compound, case, functional, remark, result
"C-substituted InAlP2 (P-4m2, 12.5% of the Al sublattice, dopant concentration 1.4×10²¹ cm⁻³)", "long-range-ordered alloy, q = 0 dopant with periodic images, r2SCAN lattice of the undoped host, site point group m, no SOC", HSE06 on r²SCAN geometries, "not checked against measurements; another form is close in energy, and other methods may prefer it; the valence band edge is ill-defined", computed mean energy of the second-lowest majority-spin impurity band in the gap (above the valence band edge) 2.20 eV; computed bottom of the second-lowest majority-spin impurity band in the gap (above the valence band edge) 1.76 eV; computed top of the second-lowest majority-spin impurity band in the gap (above the valence band edge) 2.32 eV; filling of the second-lowest majority-spin impurity band in the gap 0.0 %; share on C of the second-lowest majority-spin impurity band in the gap 11 %; share on C's neighbors of the second-lowest majority-spin impurity band in the gap 26 %
AlSb (F-43m) with O on 1.56% of the Sb sites (2.7×10²⁰ cm⁻³), "periodic array of neutral dopants, at the undoped r2SCAN+rVV10 lattice, site symmetry 3m, no spin-orbit coupling", LAK on r²SCAN geometries, not checked against measurements, computed mean energy of the second-lowest majority-spin impurity band in the gap (above the valence band edge) 1.45 eV; computed bottom of the second-lowest majority-spin impurity band in the gap (above the valence band edge) 1.22 eV; computed top of the second-lowest majority-spin impurity band in the gap (above the valence band edge) 1.61 eV; filling of the second-lowest majority-spin impurity band in the gap 0.0 %; share on O of the second-lowest majority-spin impurity band in the gap 4 %; share on O's neighbors of the second-lowest majority-spin impurity band in the gap 27 %
crystalline silicon (Fd-3m) doped to 1.5×10²¹ cm⁻³ with substitutional manganese (3.12 atomic percent), "periodic dopants in charge state q = 0, undoped lattice parameters from r2SCAN, w/o SOC", r²SCAN, not checked against measurements; its carriers are neither clearly free nor bound; the valence band edge is ill-defined, computed mean energy of the second-lowest majority-spin impurity band in the gap (above the valence band edge) 0.46 eV; computed bottom of the second-lowest majority-spin impurity band in the gap (above the valence band edge) 0.19 eV; computed top of the second-lowest majority-spin impurity band in the gap (above the valence band edge) 0.90 eV; filling of the second-lowest majority-spin impurity band in the gap 10 %; share on Mn of the second-lowest majority-spin impurity band in the gap 28 %; share on Mn's neighbors of the second-lowest majority-spin impurity band in the gap 28 %